formula & symmetry & theory & C44 [GPa] & polycrystalline Poisson's ratio ν (Hill average) & polycrystalline longitudinal sound velocity [km/s] & transverse acoustic velocity v_T in polycrystalline form [km/s] & θ_D from elastic constants [K] \\
\hline
CoRhSr2N & P4/mmm & MACE-MPA-0 (machine-learned potential) & 20.15 & 0.297 & 4.142 & 2.227 & 264.6 \\